DFT results

* free-standing (-101) slab of monoclinic (P21/c) Hf0.5Zr0.5O2 with 8 cation layers, alternating Hf and Zr planes, 3 NH3 adsorbed per 35 Å² cell on each surface: one-shot HSE06 on r2SCAN+rVV10 orbitals and geometries (remark: not checked against measurements) surface formation energy (mean of both faces, relative to the crystal and free NH3 at 0 K) 0.30 J/m², E_rel w.r.t. monoclinic P21/c bulk and NH3(g) at 0 K 81.1 meV per cation, ΔE per adsorbed NH3 with respect to the clean film (negative when adsorption is favored) -0.815 eV
* the gas-phase dissociative electron attachment e⁻ + TiCp2Me2 → TiCpMe2 + Cp⁻: PBE0-D3(BJ)//ωB97X-D3(BJ) (remark: not checked against measurements) thermochemical threshold Eth(0 K) 1.35 eV
* gas-phase reaction AsBr3 + H2O → AsBr2(OH) + HBr: r2SCAN-D4//PBE0-D3(BJ) (remark: not checked against measurements) enthalpy of reaction at 298 K 30.6 kJ/mol
* the reaction NH2* → NH* + H* on Al-terminated Al3Ta(110): rev-vdW-DF2 (remark: this method missed its lab check) activation energy (Ea) relative to the adsorbed reactant state 1.46 eV
* slab model of the tetragonal HfO2 (101) surface (P42/nmc, free-standing, 5 cation layers), indexing cell 3.6 Å × 3.6 Å × 5.2 Å, HF uptake of 4 per 45 Å² per side: one-shot HSE06 on r2SCAN+rVV10 orbitals and geometries (remark: not checked against measurements; it may have no barrier to the lower form; sensitive to the arrangement of H; only metastable; the k-mesh can miss a band edge) IE (higher-E_vac face) 7.41 eV, ionisation energy I measured to the lower of the slab's two vacuum levels 7.35 eV, EA (higher-vacuum-level surface) 1.01 eV, electron affinity of the surface with the lower vacuum level 0.95 eV, calculated Eg (counting any surface states) 6.40 eV
* amorphous SiO2 film surface with an areal OH density of 4.1/nm², reaction O-H* + RuCp2 → O-Ru(C5H5)* + CpH (RuCp2 = bis(cyclopentadienyl)ruthenium) at a full inhibitor layer of butylphosphonic acid (bound by BuPO3H2 + OH* → PC4H10O3* + H2O; 3.4 per nm²), less one molecule per cell,, 1.45 nm² supercell, gas pressure 10 Pa: transition-state theory on r2SCAN+rVV10 (remark: not checked against measurements; an unconfirmed saddle; one patch of a glass that a learned potential made; the slab has a lower form; with estimated vibrations) log10 of the frequency factor for reaction of the adsorbed molecule in s⁻¹ at 250 °C 11.6, log k (base 10, k in s⁻¹) for the surface reaction from the adsorbed state at 250 °C -10.2
* decomposition of adsorbed SiHOC(CH3)(CHC(CH3)(O)) to adsorbed acetylacetonate and adsorbed SiH on the silicon-terminated (011) surface of IrSi (indexed with b < a < c), acac: acetylacetonate: rev-vdW-DF2 (remark: a much lower path may exist) oxygen-silicon distance in the activated complex (bond being broken) 2.53 angstrom, TS imaginary mode frequency with a frozen slab (absolute value) 13 1/cm, net Bader charge on the adsorbate in the activated complex -0.02 e, ZPE(TS) − ZPE(reactant state) -0.08 eV
* a-InGaZnO4 (cooling rate 270 K/ps), O atom (bonded to 2 In and 2 Zn; 3.28 Å from the defect) at interstitial H (charge +1; as a hydroxyl; nearest metals Ga at 2.4 Å, Zn at 2.5 Å, Zn at 2.6 Å, In at 2.9 Å and Zn at 2.9 Å): LAK on r2SCAN geometries (remark: such values missed their lab check; a learned potential made the glass; includes a lasting rearrangement of the glass) oxygen-17 quadrupolar coupling C_Q -1.48 MHz
* hcp/bcc Ti(0001)/Mo(110) heterointerface, the lowest in energy of 3 small samples, listed from the bottom up, matched at 14:15 surface cells, strained by up to 0.7%, close-packed rows parallel, with about 25% of the atoms exchanged at random between the two interfacial planes: r2SCAN + Landauer transport (remark: this method missed its lab check on sharp joins of pure metals; the mixing is imposed, and needn't be stable; may not be converged) resistance-area product 2.28 fΩ m², mean electron reflectivity seen from the lower Ti 57.8 %, ⟨R⟩ for electrons impinging from the top Mo lead 74.7 %, Landauer–Büttiker conductance per unit area 0.2911 ×10¹⁵ S/m²
* hydroxylated α-Al2O3(0001), with 15.3 bridging OH per nm², ordered monolayer of the silanetriol C2H8O3Si (O-H* + R-Si(OH)3 → O-Si(OH)2R* + H2O, R = ethyl): BEEF-vdW on rev-vdW-DF2 geometries (remark: this kind of calculation missed its lab check; the silanes aren't cross-linked) more stable of the coverages 3.41 and 5.11 by energy per molecule 3.41 molecules/nm²
* self-trapped holes (a peroxide at charge +2) in amorphous In-Ga-Zn oxide (In:Ga:Zn = 1:1:4), charge +2, as a peroxide ion, with O bonded to Ga at 1.91 Å, Zn at 2.04 Å, and O bonded to Zn at 2.13 Å, Zn at 2.21 Å, In at 2.25 Å: r2SCAN (remark: a learned potential made the glass; the holes would rather be in the valence band) distance between the two bonded oxygen atoms 1.498 angstrom, highest harmonic LVM wavenumber of the defect in a rigid host 835 1/cm, mean QTAIM charge of those O atoms -0.71 e
* bare Ru(0001), pentakis(dimethylamido)tantalum adsorbed on a full inhibitor layer of butanethiol (bound by BuSH → C4H9S* + ½ H2; 5.7 per nm²), less one molecule per cell,, 1.57 nm² cell, gas at 10 Pa: transition-state theory on r2SCAN+rVV10 (remark: not checked against measurements; with estimated vibrations) log10 θeq of the intact molecule at 250 °C, neglecting reactions -10.0
* gas-phase reaction SiI(NMe2)3 → Si(NMe2)3 + I: a collision-limit estimate on r2SCAN-D4//PBE0-D3(BJ) (remark: not checked against measurements) upper bound on log10(k∞/s⁻¹) at 200 °C -18.6, upper bound on log10(k∞/s⁻¹) at 300 °C -12.4, upper bound on log10(k∞/s⁻¹) at 400 °C -8.0
* bare Si(001)-2×1 surface, reaction H2O(g) → OH* + H* (dissociative adsorption; OH goes to the Si atom and H to the Ge atom) at the two atoms of one dimer (bare Si and bare Ge), 2.36 nm² supercell: HSE06-D3(BJ)//r2SCAN+rVV10 (remark: r2SCAN+rVV10 missed its lab check on barriers) ΔE‡ (from the adsorbed state) 0.67 eV, apparent activation energy (TS relative to the separated reactants) -0.22 eV, energy barrier of the reverse step 1.90 eV
* a C dangling bond (backed by three C, a C on a Si site of the top layer) with P in place of the C near the interface of SiO2 on the polar faces of 4H-SiC (model 4), 1.1 Å into the 4H-SiC from interface 1, the Si face, (0001), of 4H-SiC against SiO2: r2SCAN (remark: one site in one model; shallow levels aren't counted) stable charge state q at EF = EV (4H-SiC) 1 e, equilibrium defect charge with EF aligned to the bottom of the conduction band of 4H-SiC 0.00 e
* CHNH2* → CNH2* + H* on Ni/Si-terminated NiSi(111): rev-vdW-DF2 (remark: not checked against measurements) reaction energy for separately adsorbed reactants and products 0.32 eV
* YPd5Al2 (I4/mmm), r²SCAN geometry: PBEsol + Boltzmann transport with a constant relaxation time (remark: the same calculation in r2SCAN missed its lab check on Hall coefficients for a constant mean free path; the mean Hall coefficient's sign depends on the scattering that is assumed; so anisotropic that a polycrystal's value can lie far from the mean) ordinary RH (B ∥ a, B → 0, 295 K) -5.37 ×10⁻¹⁰ m³/C, RH (ordinary, B → 0, B ∥ c, T = 295 K, negative if electron-like) 0.952 ×10⁻¹⁰ m³/C, directionally averaged low-field Hall coefficient R0 at T = 295 K -3.26 ×10⁻¹⁰ m³/C
* gaseous SiCl(SH)⁻, doublet, anion of: chloro(sulfanyl)silicon: ωB97X-D3(BJ) ZPE correction 0.276 eV
* splitting of surface-bound C2H4 into 2 surface-bound CH2 fragments on aluminum-terminated Al3Ti(110): harmonic transition-state theory on RPBE//rev-vdW-DF2 log10 kb (s⁻¹ per site, unit coverages) at 300 °C 1.5, log10 of the reactive sticking probability at 300 °C -14.6
* gas-phase reaction SiF3(NHEt) → SiHF3 + HN=CHMe: ωB97M-V//PBE0-D3(BJ) (remark: not checked against measurements) enthalpy of activation, ΔH‡, at T = 298 K for one step 301.8 kJ/mol, activation Gibbs energy ΔG‡ at 298 K and 1 bar for a single step 305 kJ/mol, activation Gibbs energy ΔG‡ at 500 K and 1 bar for a single step 307 kJ/mol, activation Gibbs energy ΔG‡ at 700 K and 1 bar for a single step 309 kJ/mol
* the gas-phase dissociative ionization e⁻ + SbCl3(NH3) → SbCl3 + NH3⁺ + 2 e⁻: CCSD(T)//ωB97X-D3(BJ) (remark: not checked against measurements) thermochemical threshold Eth(0 K) 10.51 eV
* O at the coincidence interface of Cu(111) with two sheets of graphene, one solute atom per 0.66 nm², matched at 12:13 surface cells, rotated by 16.1°, graphene strained by -1.5% and -1.5%: RPBE+D4 (remark: not checked against measurements; an idealized interface, with no sites tried inside the graphene) ΔE_seg for the lowest-energy segregation site, bulk Cu interstitial reference (negative = attractive) -1.94 eV
* [GeCl4(OH)2]2- (solvent: water), six-coordinate octahedral, total spin 0: ωB97M-V/SMD//B3LYP-D4 with no outer waters HOMO level -9.245 eV, lowest virtual orbital energy εL (possibly a diffuse state) 0.429 eV, gas-to-solution transfer energy (continuum solvent model) -731.4 kJ/mol, μ about the COM 0.96 D
* Lu2Pd2In (P4/mbm), r2SCAN structure: LAK vF (Fermi-surface average) 5.38 ×10⁵ m/s
* hydrolytic Si–N scission by H3O⁺(aq) in SiH3-NHSiH3 (H-rich nitride/polysilazane cluster model), explicit solvation by 3 further H2O, 1 mol dm⁻³ etchant, by an associative mechanism: r2SCAN-D4/SMD//B3LYP-D4 (remark: this method missed its lab check; rough, as its top isn't a saddle; ωB97M-V's Si-N barriers are far below those from measured etch rates) free energy of activation ΔG_act (25 °C, max. rise from reactants or any prior minimum) 42.2 kJ/mol, log10 of the reaction rate per bond in 1/s from the Eyring equation at 25 °C with 1 M etchant 5.4
* interstitial oxygen in amorphous indium gallium zinc oxide (In:Ga:Zn = 2:3:1), at a site where it rests at charge 0 as a peroxide ion, with O bonded to Ga at 1.91 Å, In at 2.13 Å, and O bonded to Zn at 2.05 Å, In at 2.25 Å, In at 2.62 Å, Fermi level at the conduction band minimum, against ½O2: HSE06 (relaxed in HSE06) (remark: a learned potential made the glass; not checked against measurements, and a related check on crystals missed; one site in one model) formation energy in charge state 0 1.09 eV, formation energy in charge state -1 0.33 eV, formation energy in charge state -2 -1.07 eV
* amorphous multicomponent oxide with In, Ga and Zn cations in a mole ratio of 2:1:3, O atom (bonded to 2 In, 1 Ga and 1 Zn; 2.85 Å from the defect) at interstitial H (charge -1; as a hydroxyl; nearest metals Zn at 2.5 Å, Zn at 2.5 Å, Zn at 2.6 Å, In at 2.7 Å and In at 2.7 Å): r2SCAN (remark: not checked against measurements; a learned potential made the glass; metals trap two of the electrons, and in HSE06 such forms are almost never as stable as charge +1; includes a lasting rearrangement of the glass; without the cell's charged background, about 0.2 eV higher per unit of positive charge; with the core hole its sign may differ) O 1s binding energy shift in the initial-state approximation, relative to the O mean in the pristine film -0.26 eV, O 1s binding energy shift in the initial-state approximation, relative to the same atom without the defect 0.00 eV
* gaseous AlMe2(CH2SiMe3), name: dimethyl(trimethylsilylmethyl)aluminium: binary-encounter-Bethe (BEB) theory on Hartree-Fock orbitals with an ωB97M-V threshold (remark: not checked against measurements) maximum total electron ionization cross section σ_max 23.6 Å², electron impact energy at maximum σ_ion 70 eV
* Fe on Se's site in free-standing monolayer 2H-MoSe2: r2SCAN+rVV10 (remark: such values missed their lab check) (+/0) donor level above the valence band 0.49 eV, (+/0) donor level below the conduction band 1.08 eV, ε(+1/0) vs. vacuum -5.09 eV, (0/-) acceptor level above the valence band 1.37 eV, (0/-) acceptor level below the conduction band 0.20 eV, ε(0/-1) vs. vacuum -4.21 eV
* c-CH2CH2CH2CH2CH2 on CoSi(100) with mixed Co/Si termination: optB88-vdW//rev-vdW-DF2 (remark: the same calculation in rev-vdW-DF2 missed its lab check) binding energy to the surface (negative if bound) -0.70 eV, formation energy (reference species: CH4(g), H2(g)) 2.77 eV
* adsorption structure of O2 on bare, non-hydroxylated α-MoO3(010), non-dissociative adsorption, θ = 0.77 nm⁻²: ωB97M-V//r2SCAN+rVV10 (remark: not checked against measurements) ΔE_ads (negative means binding) -0.12 eV
* amorphous multicomponent oxide with In, Ga and Zn cations in a mole ratio of 2:1:1, In atom (with a share of the trapped electrons; neighbours O at 2.14, 2.16 and 2.22 Å; nearest metal In at 2.72 Å; 3.39 Å from the defect) at interstitial H (charge -1; as a hydroxyl; nearest metals Zn at 2.5 Å, Zn at 2.6 Å, Ga at 2.7 Å, In at 2.8 Å and Ga at 3.0 Å): r2SCAN (remark: not checked against measurements; a learned potential made the glass; the structure isn't a minimum in HSE06; metals trap two of the electrons, and in HSE06 such forms are almost never as stable as charge +1; includes a lasting rearrangement of the glass; without the cell's charged background, about 0.2 eV higher per unit of positive charge; with the core hole its sign may differ) In 1s binding energy shift in the initial-state approximation, relative to the In mean in the pristine film 0.56 eV, In 1s binding energy shift in the initial-state approximation, relative to the same atom without the defect 0.32 eV